Simulation summary

| crystal | space group | system | functional | VBM depth below vacuum [eV] |
|---|---|---|---|---|
| Cd$_3$ZnSe$_3$Te | Cm, monoclinic | (010) facet, 6.4 Å film | HSE06 | 6.22 |